Computed values

[r2SCAN+rVV10] CeI2F (space group P63/mmc, hexagonal): average Ce Bader charge = 2.02 e, average I Bader charge = -0.60 e, average F Bader charge = -0.83 e
[DFT (r2SCAN)] intermetallic Au5Zn4Ga (space group P4/mmm, tetragonal): lightness (L*) = 88, CIE 1976 a* coordinate = 1, CIELAB b* = -1, chroma (C*ab) = 1